Computed values

crystal & symmetry & system & method & result \\
\hline
yttrium nickel oxide YNiO3 & Pnma & - & r2SCAN & density 6.19 g/cm³; energy above competing phases -50 meV/atom; cohesive energy 5.98 eV/atom; states at Fermi level 0.11 per eV per atom \\
LaPtBe12 & Fm-3c & - & r2SCAN+rVV10 & formation energy -0.15 eV per atom \\
LaMgAuSb2 & P3m1 & - & HSE06 & calculated band gap 0.42 eV \\
2H-NbSe2 & P63/mmc & - & optB86b-vdW & formation energy -0.88 eV per atom \\
gold gallium oxide AuGaO2 & I41/a & - & HSE06 & calculated least direct gap 0.85 eV \\
cadmium manganese chloride CdMn2Cl6 & P-31m & - & r2SCAN+rVV10 & calculated least direct gap 3.17 eV \\
potassium sodium lithium oxide KNaLi2O2 & P4/nmm & - & r2SCAN & calculated band gap 3.80 eV \\
Na2TlVO4 & I-42m & - & r2SCAN+rVV10 & formation energy -2.13 eV per atom \\
CuZnO(PO4) & C2/m & - & r2SCAN & volume 11.7 Å³ per atom \\
Li3SbO4 & P2/c & - & PBE & density 4.37 g/cm³; energy above competing phases -38 meV/atom; cohesive energy 4.33 eV/atom \\
barium molybdenum oxide Ba2MoO4 & Immm & - & r2SCAN+U & volume 15.8 Å³ per atom \\
CsPtBi & P21/m & no spin & r2SCAN & density 8.13 g/cm³; cohesive energy 3.27 eV/atom; states at Fermi level 0.21 per eV per atom \\